Computed values

Crystal; Case; Method; Remark; Average binding energy per atom of the supported cluster, free-atom reference (positive = bound) [eV]
Fe_2 cluster on β-Si3N4(10-10) with 4.5 NH2 and 4.5 NH groups per nm²; putative global minimum, unreacted with the surface; HSE06+D3(BJ)//r2SCAN+rVV10; "the same calculation in r2SCAN+rVV10 missed its lab check; the program warned about an electronic state; the flat form isn't level"; 1.14